DFT results

## lithium tantalate (LiTaO3) (P-1), nitrogen on the oxygen site (NO) (site 2 of 3), substitution level 1/18
DFT (r2SCAN) results
net magnetic moment of the simulation cell (spin only): 1 μB
maximum site-projected spin moment: 0.663 μB

## LaBiO2Br2 (P4mm)
HSE06+D3 results
atomic volume: 21.3 Å^3/atom

## vanadium disulfide (VS2) (R3m)
DFT-PBEsol results
net spin moment: 0.25 Bohr magnetons per atom

## BaPbHf2O6 (Fm-3m)
DFT-PBEsol results
remark: doubtful
directional harmonic mean hole mass ⟨1/m_h*⟩⁻¹: 1.587 m0

## Y3Au2Zn, (110)-oriented film, with a thickness of about 13 Å
DFT (LDA) results
WF: 3.61 eV

## Y3ScAl4 (Im-3m)
WC results
theoretical bandgap: 0.00 eV

## La3Cr2N6 (I4/mmm)
HISS results
remark: doubtful
maximum site-projected spin moment: 1.749 μB

## Cd3Zn2S3Te2 (Cm), Ga substituting for Cd (site 3 of 3), 1 in 9
hybrid DFT (HSE06) results
remark: doubtful: it includes the strain energy of another functional's geometry
ΔE_sub: 1.30 eV

## (11-20)-oriented RbPbTlBr6 surface (P312), 3.8 Å thick film
DFT (r2SCAN) results
surface energy per unit area: 0.12 J m⁻²

## Ga2SSe2 (Cm), neutral S vacancy, 30-atom cell, from the pure elements
MACE-MPA-0 (machine-learned potential) results
formation enthalpy: 2.76 eV

## Ge2SiN4 (I-42d), aluminum on the germanium site (AlGe), 12.5% Al-doped
PBEsol+D3(BJ) results
theoretical width of the largest electronic gap close to E_F: 2.557 eV
theoretical energy gap between occupied and unoccupied states: 0.000 eV

## NiCu3, (001)-oriented film, film thickness ca. 13 Å, Miller–Bravais indices {10-10} in the hexagonal parent, Ag substitution at the outermost Cu positions
hybrid DFT (HSE06) results
DOS within ~0.2 eV of E_F: 0.273 states/eV per atom

## Ti2FeCoSb2 (R3m), neutral antimony-on-cobalt antisite (SbCo), 24 atoms per supercell
r2SCAN+rVV10 results
DOS within ~0.4 eV of E_F: 0.325 states/eV per atom
net magnetic moment of the simulation cell (spin only): 0.000 μB
maximum site-projected spin moment: 0.000 μB

## Al7P2As3Sb2 (R3m), neutral arsenic monovacancy (VAs) (site 3 of 3), 56-site supercell, all Δμ = 0 relative to the elemental phases
DFT (r2SCAN) results
formation enthalpy: 4.46 eV

## MgZn2Se2Te (Cm)
hybrid DFT (HSE06) results
energy at which optical absorption first reaches 10 per micrometre: 3.785 eV
reflectivity R(λ = 589 nm): 18.80 %
refractive index at 589 nm: 2.531
extinction coefficient k at 589 nm: 0.003
refractive index at 193 nm: 2.292
extinction coefficient k at 193 nm: 2.218

## Ba2HfNbO6 (I4/mmm)
DFT-PBEsol results
DOS within ~0.4 eV of E_F: 0.228 states/eV per atom

## (001)-oriented Gd2SCl4 surface (C2/c), 6.8 Å thick film
hybrid DFT (HSE06) results
net spin moment: 2.00 Bohr magnetons per atom

## Cd2Zn2SeTe3 (P-4m2), Bi substituting for Te (next to 4 Cd), 1 in 12
SCAN+rVV10 results
remark: doubtful
net magnetic moment of the simulation cell (spin only): 0.339 μB
maximum site-projected spin moment: 0.069 μB

## Cu2GaBSe4 (Ama2)
PET-MAD-S 1.6 (machine-learned potential) results
atomic volume: 19.4 Å^3/atom

## In7GaP2As6 (Pmm2), neutral arsenic monovacancy (VAs) (site 3 of 4), 32-site supercell, all Δμ = 0 relative to the elemental phases
PET-OMat-S (machine-learned potential) results
formation enthalpy: 2.17 eV

## Hg2Zn4S3Se3 (P1), neutral zinc monovacancy (VZn) (site 1 of 4), 24 atoms per supercell
DFT (LDA) results
remark: doubtful
net magnetic moment of the simulation cell (spin only): 0.003 μB

## TiTa3Co8 (P-4m2), Sn substituting for Ta (next to 12 Co and 4 Ta), 1 in 6
DFT (r2SCAN) results
cell parameter a: 4.774 Å
c-axis length: 6.738 Å
⟨d⟩ from the doped site to its 16 NNs: 2.858 Å
volume change per atom: 0.666 %

## Sc2VIr5B2 (P4/mbm), ruthenium on the iridium site (Ru_{Ir}) (4-fold site), substitution level 1/20
DFT (r2SCAN) results
DOS within ~0.4 eV of E_F: 0.331 states/eV per atom
spin polarization P close to the Fermi level: 52.38 %
maximum site-projected spin moment: 1.170 μB

## (11-20)-oriented Al4NP3 surface (R3m), 3.7 Å thick film
DFT-PBEsol results
mean nearest-neighbor separation: 2.114 Å
slab thickness between the outermost nuclei: 2.551 Å
shortest interatomic distance: 1.817 Å